First-principles data

crystal, symmetry, functional, atomic volume [Å³ per atom]
zinc-blende AlP, F-43m, r²SCAN, 20.6